Calculated properties

Task: estimate the r2SCAN+rVV10 result for the reaction O-H* + HfI4 → O-HfI3* + HI at a full inhibitor layer of acetylacetone (enol) (bound by Hacac + OH* → C5H7O2* + H2O; 3.3 per nm²) on OH-terminated amorphous HfO2 (6.7 OH nm⁻²) (1.19 nm² surface unit cell) (remark: a surface atom is drawn up, over an unknown barrier; an unconfirmed saddle; one patch of a glass that a learned potential made).
Answer: Bader charge on the reacting O atom in the transition state -1.26 e, Bader charge on the reacting H atom in the transition state 0.21 e, Bader charge on the reacting Hf atom in the transition state 2.34 e and Bader charge on the reacting I atom in the transition state -0.28 e

Q: What does r2SCAN+rVV10 give for polar orthorhombic (Pca21) Hf0.25Zr0.75O2 with Sr on 3.12% of the cation sites and compensating vacancies on 1.56% of the O sites (relaxed lattice parameters and positions (zero stress), one Zr24Hf7SrO63 SQS, no configurational averaging)?
A: The average clamped static dielectric constant is 24.2, the ε11^S (static, a = long axis) is 21.0, the b-axis static k value at fixed strain is 25.4 and the ε33^S (static, polar axis c) is 26.3.

Task: estimate the ωB97X-D3(BJ) result for gaseous Mg(NHMe)2 (name: bis(methylamido)magnesium).
Answer: q_Hirshfeld(Mg) 0.70 e and Hirshfeld charge on each methylamido ligand -0.35 e

Q: What does rev-vdW-DF2 give for the reaction CHCHCHCHCHCHO* → CHCHCHCHCHCO* + H* on Rh(111) (remark: this method missed its lab check)?
A: The ETS − EIS, with the adsorbed reactant as initial state is 0.41 eV.

Q: What does LAK on r2SCAN geometries give for an O atom (bonded to 2 In and 1 Zn; 3.08 Å from the defect) at an O vacancy holding one H (charge +1; as H on metal; the missing O was bonded to 2 In and 1 Ga; nearest metals Ga at 1.7 Å, In at 2.0 Å, In at 2.4 Å, Ga at 3.3 Å and Zn at 3.8 Å) in low-density non-crystalline InGaZnO4 (mass density 4.75 g/cm³) (remark: such values missed their lab check; a learned potential made the glass)?
A: The ¹⁷O quadrupolar coupling constant C_Q is 5.01 MHz.

Q: What does rev-vdW-DF2 give for the band of the bend of OH bonded to Si (mixed with the motion of the slab's own bonds; Si-O stretch of OH bonded to Si; the higher in wavenumber of 2 such; 3 modes per cell) at the reacting site before the step O-H* + HfBr4 → O-HfBr3* + HBr on α-cristobalite SiO2(101) surface with 4.9 single silanol groups per nm² (1.6 nm² supercell) (remark: such values missed their lab check in r2SCAN+rVV10)?
A: The ω_harm (intensity-weighted mean) is 976 1/cm.

Task: estimate the CCSD(T)//ωB97X-D3(BJ) result for the gas-phase dissociative ionization e⁻ + TiOBr2 → TiOBr + Br⁺ + 2 e⁻ (remark: not checked against measurements; some of this molecule's thresholds have a large triples correction).
Answer: 0 K thermochemical limit for the reaction 15.73 eV

Q: What does r2SCAN give for WRh3 in #194 (remark: not checked against measurements)?
A: The open-sheet share of the Fermi surface area is 71 %, the fraction of the total Fermi surface area in closed hole pockets is 26 % and the Se,closed/SFS (area ratio, closed electron pockets to total Fermi surface) is 3 %.

Task: estimate the r2SCAN+rVV10//rev-vdW-DF2 result for the reaction Ti(CH3CH(CH3)O)(NH3)* → Ti(CH3CH(CH3)O)* + NH3* on N/Ti-terminated TiN(100) (remark: the same calculation in rev-vdW-DF2 missed its lab check).
Answer: ETS − EIS, with the adsorbed reactant as initial state 0.51 eV

Task: estimate the HSE06-D3(BJ)//r2SCAN+rVV10 result for the reaction O-H* + Hf(MeCp)2Me(OMe) → O-Hf(MeCp)2(OMe)* + CH4 (Hf(MeCp)2Me(OMe) = methoxo(methyl)bis(methylcyclopentadienyl)hafnium) on hydroxylated m-ZrO2(-111) with 4.5 × 10¹⁴ bridging OH/cm² (1.33 nm² surface unit cell) (remark: not checked against measurements; other bonds change too).
Answer: ΔE_rxn (separated reactants → adsorbed products) -3.59 eV, overall energy change of reaction from isolated reactants to isolated products -3.36 eV and energy required to desorb the gaseous product 0.23 eV

Task: estimate the ωB97M-V/SMD//B3LYP-D4 result for the rupture of the Si–N linkage of Si(NH2)3-NH2, a molecular model of silicon nitride, by HF together with H3PO4 in aqueous medium (3 extra explicit H2O, [preassociated etchant] = 1 M, associative mechanism) (remark: this method missed its lab check).
Answer: ΔE_elec of the adduct intermediate Int3 vs. separated reactants -231.5 kJ mol⁻¹, ΔE_elec of TS4 (Si–N cleavage) vs. separated reactants -193.2 kJ mol⁻¹ and relative electronic energy of the product complex (separated reactants set to zero) -250.7 kJ mol⁻¹

Q: What does LDA on rescaled PBEsol geometries give for the (9 -1 1) face of Pb (lead) in #225 (miscut from (100), without reconstruction) (remark: not checked against measurements)?
A: The E_surf is 0.5 J/m^2.

Task: estimate the transition-state theory on rev-vdW-DF2//r2SCAN+rVV10 result for the reaction O-H* + MoCp2H2 → O-MoH(C5H5)2* + H2 (MoCp2H2 = bis(cyclopentadienyl)dihydridomolybdenum) on Cu2O(100) slab with 5.6 bridge-bonded OH per nm² (native Cu oxide model) (cell footprint 1.43 nm², gas pressure set to 10 Pa) (remark: this method missed its lab check on sticking probabilities; a higher saddle may lie on the way; an unconfirmed saddle; with estimated vibrations).
Answer: log10(net TOF / s⁻¹) at 150 °C, without competing reactions -16.8, log10(net TOF / s⁻¹) at 250 °C, without competing reactions -13.8, log10(net TOF / s⁻¹) at 350 °C, without competing reactions -11.7 and log10(net TOF / s⁻¹) at 450 °C, without competing reactions -10.2

Task: estimate the LDA result for wurtzite Ga0.75Sc0.25N doped with 12.5% Lu on the cation sites (relaxed lattice parameters and positions (zero stress), one Ga30Sc12Lu6N48 SQS, no configurational averaging) (remark: not checked against measurements).
Answer: c-axis longitudinal speed of sound under open-circuit conditions 6.19 km/s

Task: estimate the LDA result for HfO2 (Pca2₁) doped with Ti at 12.5% of the cation sublattice (single-domain (111) epitaxial film at 0% in-plane biaxial strain, single Hf28Ti4O64 SQS, 1 ∥ long axis, 3 ∥ polarization defined relative to the fluorite phase) (remark: not checked against measurements).
Answer: elastic constant C44 91 GPa, elastic constant C55 95 GPa and elastic constant C66 139 GPa

Task: estimate the PBEsol result for an isolated Mo adatom on Cu(100) with 0.25 ML of Mo substituted into the surface layer (remark: the added element's arrangement is assumed).
Answer: shortest distance to an Cu atom at the transition state of the lowest-barrier hop 2.35 Å, adatom z coordinate at the saddle point of the easiest hop, with the clean surface's topmost atom at z = 0 1.27 Å, atoms-in-molecules (AIM) charge at the saddle point of the minimum-barrier hop 0.11 e and adatom local spin magnetic moment, magnitude, by Hirshfeld analysis at the saddle of the minimum-barrier hop 0.00 μB

Task: estimate the r2SCAN result for an O atom (bonded to 2 In and 1 Zn; 2.67 Å from the defect) at an O vacancy (charge +2; the missing O was bonded to 1 In, 1 Ga and 1 Zn; nearest metals Zn at 2.3 Å, Ga at 2.7 Å, In at 3.0 Å, In at 3.1 Å and Ga at 3.4 Å) in amorphous multicomponent oxide with In, Ga and Zn cations in a mole ratio of 2:1:2 (remark: such values missed their lab check; a learned potential made the glass).
Answer: ¹⁷O quadrupolar coupling constant C_Q 5.46 MHz and quadrupolar asymmetry parameter ηQ 0.54

Task: estimate the CCSD(T)//PBE0-D3(BJ) result for the gas-phase reaction Pt(C5Me5)Me3 → PtMe3 + C5Me5 (remark: not checked against measurements).
Answer: bond dissociation enthalpy (BDE) at 298 K 334.6 kJ mol⁻¹

Q: What does r2SCAN molecular dynamics give for one impact of a neutral 4 eV Xe atom on clean (111)-oriented platinum surface (45° off normal, 0 K slab, initial line of flight 1.40 and 1.12 Å from two Pt atoms of the top layer, depth z positive into the slab from the outermost host atom) (remark: one trajectory, not a mean)?
A: The projectile depth d(t = 1.3 fs) is -4.32 Å, the projectile depth d(t = 27.2 fs) is -3.86 Å, the projectile depth d(t = 53.7 fs) is -3.40 Å, the projectile depth d(t = 80.2 fs) is -2.93 Å, the projectile depth d(t = 107.4 fs) is -2.48 Å and the projectile depth d(t = 136.8 fs) is -2.10 Å.

Q: What does rev-vdW-DF2//r2SCAN+rVV10 give for TiCl4 adsorbed on bare Ge(111), with adatoms and rest atoms (2×2) (coverage 0.60 per nm², intact) (remark: the same calculation in r2SCAN+rVV10 missed its lab check; at best metastable, as a reacted form is lower in r2SCAN+rVV10)?
A: The E_slab+ads − E_slab − E_ads,free is -0.66 eV.

Q: What does LDA on r2SCAN+rVV10 geometries give for an La_Hf–V_O pair at the 180° domain wall lying in the (100) plane of the polar o-phase (Pca2₁) of HfO2 (with the tetragonal pattern reversed and the polar layers in register, charge +1, defect at (0, 0, 0) and (-0.25, -0.25, -0.25) of the non-polar parent's cell, 3-fold O site, one defect per 51 Å² of wall) (remark: not checked against measurements; the defect changes its form as the wall passes; uncorrected for its images' field, which can attract the wall)?
A: The abs(ΔE) between the two domains is 1.577 eV.

Q: What does r2SCAN ΔSCF on r2SCAN+rVV10 geometries give for a surface Si atom (bonded to 3 Co, and to O of the adsorbate; 0.1 Å above the adsorbate-free surface's top heavy atom) beside intact adsorbed HCHO on adsorbate-free CoSi2(111) cut to expose an intact Si-Co-Si sandwich layer (surface concentration Γ = 0.91 nm⁻²) (remark: its lab check passed, but had no case like this)?
A: The Si 2p3/2 binding energy (referenced to the Fermi level, calibrated to one measured line) is 99.54 eV, the EB(Si 2p3/2) − EB(substrate Si 2p3/2) is 0.15 eV, the Si 2p3/2 CLS in the initial-state approximation, relative to the substrate peak is 0.21 eV and the screening component of the substrate-referenced silicon 2p3/2 binding-energy shift is -0.06 eV.

Q: What does HSE06 on r2SCAN geometries give for an O atom (bonded to 4 In; 3.86 Å from the defect) at an O vacancy holding two H (charge +2; as one H on metal and a hydroxyl; the missing O was bonded to 1 In, 1 Ga and 1 Zn; nearest metals Ga at 1.8 Å, Zn at 2.1 Å, In at 2.1 Å, Ga at 3.0 Å and Zn at 3.6 Å) in amorphous multicomponent oxide with In, Ga and Zn cations in a mole ratio of 2:1:1 (remark: such values missed their lab check; a learned potential made the glass; includes a lasting rearrangement of the glass)?
A: The ¹⁷O quadrupolar coupling constant C_Q is -2.60 MHz.

Q: What does r2SCAN on HSE06 geometries give for Al_Zr in ordered Hf0.5Zr0.5O2 in #7 (polar orthorhombic phase, Hf and Zr in alternate (001) planes, charge 0, spin 1/2, about C1 symmetry, nucleus: Al with 6 O at 1.92 to 2.00 Å, part of the defect, 1.97 Å from the atom with the most spin) (remark: a lower, rearranged state exists; the isotropic part lacks core polarization)?
A: The a_iso(²⁷Al) is -24.1 MHz and the axial hyperfine coupling constant b of ²⁷Al with A∥ = a + 2b is 0.76 MHz.

Q: What does optB88-vdW//r2SCAN+rVV10 give for the reaction AlMe3 → AlMe2* + Me* (AlMe3 = trimethylaluminium) at a full inhibitor layer of butanethiol (bound by BuSH → C4H9* + S* + ½ H2; 2.7 per nm²), less one molecule per cell, on W (110), bare (1.48 nm² surface unit cell) (remark: not checked against measurements; from a constrained structure, not a true saddle)?
A: The ΔETS (vs. separated reactants) is -1.56 eV.

Task: estimate the RPBE//r2SCAN+rVV10 result for the reaction H(surface) + HI(g) → I(surface) + H2(g) on Si0.5Ge0.5(100)-(2×1) with one H per dimer atom, after substituting I for 1.6 H per nm² (surface unit cell of 1.23 nm²) (remark: r2SCAN+rVV10 missed its lab check on metals; one random arrangement of the alloy).
Answer: average reaction energy from zero to this coverage -0.76 eV and avg. reaction energy, initial coverage 0.8 nm⁻², final coverage as stated -0.75 eV

Task: estimate the r2SCAN result for Zn-Sn co-doped wurtzite AlN with 25% Zn and 25% Sn on the cation sites (relaxed lattice parameters and positions (zero stress), one Al24Zn12Sn12N48 SQS, no configurational averaging) (remark: the same calculation in r2SCAN+rVV10 missed its lab check).
Answer: electronic dielectric constant in the basal plane 5.53 and εzz^∞ (z ∥ c) 5.79

Task: estimate the r2SCAN + a Boltzmann-Landauer line model result for a polycrystalline C11b WSi2 interconnect line with a 1 nm nonconducting liner (aspect ratio of 2, T = 295 K, totally diffuse walls, grain length matching line width) (remark: not checked against measurements; some of the line model's inputs missed their lab checks; the grain boundaries' resistance may depend on the cell; the grain boundaries' resistance may not be converged; another form of a grain boundary would change it).
Answer: R_line per unit length at trench CD = 8 nm 41700 Ω/μm, R_line per unit length at trench CD = 10 nm 18800 Ω/μm, R_line per unit length at trench CD = 15 nm 4790 Ω/μm, R_line per unit length at trench CD = 20 nm 1900 Ω/μm, R_line per unit length at trench CD = 50 nm 120 Ω/μm and R_line per unit length at trench CD = 12 nm 10000 Ω/μm

Task: estimate the LAK on r2SCAN geometries result for cubic SiC (3C, F-43m) doped with 7.6×10²⁰ cm⁻³ Sn (1.56% of the Si sites) (non-SOC calculation, ordered array of neutral impurities, host at its undoped r2SCAN lattice constants) (remark: not checked against measurements).
Answer: ΔE_VBM (doped minus undoped, host cores aligned) 0.020 eV, VBM spectral weight 94 %, percentage contribution of tin to the valence band maximum (VBM) 2.3 %, conduction-band shift ΔEc relative to the undoped crystal, aligned at the host cores 0.003 eV, spectral weight retained by the conduction band edge 99 % and Sn contribution to the conduction band minimum 2.1 %

Q: What does rev-vdW-DF2 give for substitutional Ge on the Mo site in freestanding 2H-MoSe2 monolayer (remark: such values missed their lab check)?
A: The trap level Et − Ev (−/2−) is 1.58 eV, the trap depth Ec − Et (−/2−) is -0.08 eV and the charge-state transition energy E(-1/-2) on the absolute vacuum scale is -3.96 eV.

Task: estimate the r2SCAN+rVV10//rev-vdW-DF2 result for the reaction Ti(CH3)2Cp2* → Ti(CH3)Cp2* + CH3* on Si-terminated C54-TiSi2(111) (remark: this method puts whole depositions too far uphill).
Answer: ΔE_rxn (species adsorbed separately) -0.86 eV

Q: What does r2SCAN give for an In atom (bonded to 5 O; 3.66 Å from the defect) at an O vacancy holding one H (charge -1; as H on metal; the missing O was bonded to 4 Zn; nearest metals Zn at 1.1 Å, Zn at 1.6 Å, Zn at 2.2 Å, Zn at 3.2 Å and Zn at 3.3 Å) in amorphous In-Ga-Zn oxide (In:Ga:Zn = 1:1:4) (remark: not checked against measurements; a learned potential made the glass; metals trap two of the electrons, and in HSE06 such forms are almost never as stable as charge +1; includes a lasting rearrangement of the glass; without the cell's charged background, about 0.2 eV higher per unit of positive charge; with the core hole its sign may differ)?
A: The initial-state In 1s core-level binding energy shift relative to the In average in the defect-free film is 0.10 eV and the initial-state In 1s core-level binding energy shift relative to the same atom in the defect-free structure is 0.02 eV.